Calculated properties

NbW in Fd3̄m, No. 227; PBEsol+SOC; electronic DOS in a window of about ±0.2 eV centered on the Fermi energy: 0.618 states/eV per atom; Fermi-surface average of v_F: 7.473 10⁵ m/s
Pt₂Al, (100) surface slab, thickness ≈ 11 Å, Au substituted for the outermost Pt; hybrid DFT (HSE06); work function Φ: 4.60 eV
CuSbSnS₄ in Imma, No. 74, Ti on the Sn site, 1 out of 4; DFT (PBEsol); substitution energy: -2.94 eV
Zr₂NbCN₂(001) in I4/mmm, No. 139, film 13.7 angstroms in thickness; DFT (r2SCAN); electronic DOS in a window of about ±0.2 eV centered on the Fermi energy: 0.301 states/eV per atom
K₂Pd₃Te₄(001) in Fmmm, No. 69, film 13.5 angstroms in thickness; HSEsol; VBM depth below vacuum: 3.99 eV
TiCuSb(001) in I4/mmm, No. 139, film 20.1 angstroms in thickness; hybrid DFT (HSE06); calculated band gap: 0.00 eV
SrAl(101̄0) in P6₃/mmc, No. 194, film 7.7 angstroms in thickness; DFT (r2SCAN); electronic DOS in a window of about ±0.2 eV centered on the Fermi energy: 1.099 states/eV per atom
Ag₄CdHgSi₂Se₂Te₆ in Cm, No. 8; DFT (PBEsol) (remark: doubtful: it relaxed to a cell whose proportions differ from the given one's by over 8%); volume: 29.1 Å³ per atom
CsAgCl₂ in P4/nmm, No. 129; r²SCAN+D3(BJ) (remark: doubtful: it includes the strain energy of another functional's geometry); enthalpy of formation: -1.48 eV per atom
Ba2Cd2Sb3 in C2/m, Zn substituting for Cd (site 1 of 2), 1 in 8; PET-MAD-S 1.6 (machine-learned potential); substitution energy: 0.24 eV
CaPd₂Ag₄ in I4/mmm, No. 139, neutral antisite Ag on the Pd sublattice, 28-atom supercell; optPBE-vdW; electronic DOS in a window of about ±0.4 eV centered on the Fermi energy: 0.332 states/eV per atom
K3InBr4 in I4/mmm; hybrid DFT (HSE06); elastic stiffness coefficient c44: 4.63 GPa; Poisson's ratio ν_H in the Hill approximation: 0.291; polycrystalline P-wave velocity: 2.836 km/s; aggregate shear-wave velocity V_S: 1.540 km/s; Debye characteristic temperature from elastic data: 153.3 K